{"formula": "SrMg₂Pd (0 0 1) surface", "sg": "Cmcm", "case": "Mg-terminated, with SrPd beneath", "xc": "r2SCAN", "outer atoms move out from slab middle (Mg) [Å]": -0.11}
{"formula": "Mg2GeS4", "sg": "Pnma", "case": "interstitial S, in the growth that favours it most", "xc": "r²SCAN with HSE06 band edges", "formation energy with Fermi level in mid gap [eV]": 1.48}
{"formula": "Pb₀.₅Mn₀.₅Se", "sg": "Fm3̄m", "case": "chemically disordered alloy", "xc": "r²SCAN+rVV10", "volume [Å³/atom]": 24.8}
{"formula": "TaRuSb (1 1 1) surface", "sg": "F4̄3m", "case": "Sb-terminated, with Ru beneath, from the bulk band edges", "xc": "HSE06", "electron affinity [eV]": 3.81}
{"formula": "alpha-Ga₄GeO₈", "sg": "C2/m", "case": "magnesium substitutional on gallium (Mg_Ga), site 4i at 0.24 0 0.64, in the growth that favours it most", "xc": "r²SCAN with HSE06 band edges", "remark": "further charges may be stable", "formation energy with Fermi level at valence band top (charge +1) [eV]": 2.03, "formation energy with Fermi level at valence band top (charge 0) [eV]": 1.70, "formation energy with Fermi level at valence band top (charge -1) [eV]": 3.11}
{"formula": "α-quartz silicon dioxide", "sg": "P3₂21", "case": "migration of the hafnium interstitial, q=+4", "xc": "r2SCAN", "remark": "r2SCAN's barrier changed by +0.37 eV from the smaller supercell to the larger, so it may not be converged in the cell's size", "migration barrier (along [0 0 1]) [eV]": 1.13, "upper bound on the migration barrier (in all three dimensions) [eV]": 1.74}
{"formula": "Ba5Se4S", "sg": "Immm", "case": "(001) surface, ending in half a plane of BaS over BaSe, from the bulk band edges", "xc": "HSE06", "ionization energy [eV]": 4.65}
{"formula": "gallium(III) nitride", "case": "carbon–calcium complex (C_N–Ca_Ga)", "xc": "HSE06", "remark": "C_N–Ca_Ga(+4) may not be converged", "transition level above valence band (+4/+2) [eV]": 0.66, "transition level below conduction band (+4/+2) [eV]": 2.54}